Calculated properties

With HSE06 hybrid DFT, we obtain for tetragonal perovskite PbTiO<sub>3</sub> a calculated band gap of 3.22 eV.